crystal	space group	case	lab value	theory	remark	result
YMgPd6	P4/mmm	-	-	r2SCAN	-	density of states N(E) averaged over approximately EF ± 0.2 eV 0.841 states/eV per atom
AuCuAl2Se4	I-4	-	-	HSE06	-	theoretical direct band gap 1.773 eV; hole eff. mass (directional harmonic avg.) 0.486 m_0
TiWCr2	Fm-3m	-	-	r2SCAN	-	density of states N(E) averaged over approximately EF ± 0.2 eV 1.054 states/eV per atom; mean Fermi velocity ⟨vF⟩ 4.139 10⁵ m/s; GH 62.66 GPa; VRH-averaged elastic modulus E 172.9 GPa; single-crystal elastic constant C11 383.1 GPa; single-crystal elastic constant C12 167.1 GPa
Sr2CoRuFe2Si4	C222	-	-	r2SCAN	-	lowest Γ-point phonon frequency excluding acoustic modes (imaginary reported as negative) 123.0 cm^-1
half-Heusler HfPtGe	-	+2.4% biaxial strain in the (111) plane	-	PBEsol	-	mean atomic volume 19.6 Å³/atom
Ca5VO6	C2/m	-1% uniaxial strain along [010]	-	r2SCAN+D3(BJ)	not the ground state	maximum local spin moment 2.416 Bohr magnetons
Ba2SrPbPt2O6	Cm	+1.6% biaxial strain in the (010) plane, other dimensions held	-	PBEsol	without LO-TO splitting	highest Γ-point phonon frequency 597 cm^-1
MoWFe8	Cmmm	-	-	r2SCAN+rVV10	-	net spin moment 1.83 μB/atom
ordered Al0.5Ga0.5Se2	P1	-	-	LDA	-	mean atomic volume 24.6 Å³/atom
CdO2	Pa-3	on the lattice of ZnO2	-	HSE06	-	theoretical direct band gap 3.994 eV
TaTi2AlB	P4/mmm	-	-	r2SCAN+SOC	-	heat of formation -0.35 eV atom⁻¹
ordered LiNi2As1.5P0.5	Amm2	-	-	PBEsol	-	heat of formation -0.45 eV atom⁻¹
Al3P2As	P3m1	at 2 GPa	-	MGGAC	-	theoretical band gap 2.12 eV
MnAl5	P-62m	-	-	SCAN	-	theoretical band gap 0.00 eV
CaO	-	-2% biaxial strain in the (111) plane	-	r2SCAN	-	strain energy 9.432 meV per atom; mean in-plane stress σ∥ (positive = tensile) -5.307 GPa
GdScO2	R-3m	-	-	r2SCAN	without LO-TO splitting	highest Γ-point phonon frequency 633 cm^-1
Nb2Ag	I4/mmm	-	-	PBEsol+DMFT	-	largest long-lived d-shell local moment in the paramagnetic state 0.095 Bohr magnetons; largest instantaneous d-shell magnetic moment 1.749 Bohr magnetons; ratio of the quasiparticle effective mass to the band mass 1.106
Ta4TiCN4	P3m1	-	-	LDA (VWN)	-	net spin moment 0.00 μB/atom
Mg2CdZnTe4	R3m	-	-	r2SCAN	-	lowest Γ-point phonon frequency excluding acoustic modes (imaginary reported as negative) 25.53 cm^-1
Al3NPSb	P3m1	-	-	PBEsol	-	lowest Γ-point phonon frequency excluding acoustic modes (imaginary reported as negative) 44.22 cm^-1
Sc2S	P-3m1	-	-	PBEsol	-	density of states N(E) averaged over approximately EF ± 0.2 eV 0.945 states/eV per atom; mean Fermi velocity ⟨vF⟩ 2.182 10⁵ m/s
CaIn2Sn2	P-3m1	-	-	r2SCAN	-	theoretical density 5.654 g cm⁻³; mean distance to the closest neighbouring atom 2.975 Å; a 4.726 Å; unit-cell parameter c 7.699 Å; average nearest-neighbor distance at the 7-coordinate Sn site 3.088 Å
ZnTe	-	-	electronic permittivity = 7.3 (optical dielectric constant), refractive index = 3.1 (300 K, near the band gap, on its long-wavelength side)	r2SCAN+D3(BJ)-ATM	-	ε∞ (isotropic average) 7.832; polarization-averaged long-wavelength refractive index 2.799; extraordinary minus ordinary refractive index 0.000
Ba4SbCl5	Immm	on the lattice of Ba4AsCl5	-	N12	-	theoretical direct band gap 1.202 eV
Nb2WMo2	I4/mmm	-	-	PET-OMat-S (machine-learned potential)	without LO-TO splitting	highest Γ-point phonon frequency 247 cm^-1
CF5NS2	P-1	at 4 GPa	-	rVV10	-	lowest Γ-point phonon frequency excluding acoustic modes (imaginary reported as negative) 60.40 cm^-1
VTa4MoC6	P-3m1	-	-	PET-OMAD-S (machine-learned potential)	-	lowest Γ-point phonon frequency excluding acoustic modes (imaginary reported as negative) 69.86 cm^-1
WCo2GeSi2	P4mm	-	-	LDA+SOC	-	density of states N(E) averaged over approximately EF ± 0.2 eV 0.669 states/eV per atom
L12 NbRu3	-	-2.4% biaxial strain in the (111) plane, other dimensions held	-	PET-OMat-S (machine-learned potential)	-	strain energy 35.54 meV per atom; mean in-plane stress σ∥ (positive = tensile) -17.14 GPa
NbTi2RuN4	P3m1	-	-	PBEsol	-	lowest Γ-point phonon frequency excluding acoustic modes (imaginary reported as negative) 129.6 cm^-1
KInO2	P6_3/mmc	-	-	PET-OMAD-S (machine-learned potential)	without LO-TO splitting	highest Γ-point phonon frequency 491 cm^-1
Ba6S5Te	C2/m	+6.75% shear strain between [001] and [010]	-	PBEsol	-	strain energy 11.54 meV per atom; tangential stress 1.640 GPa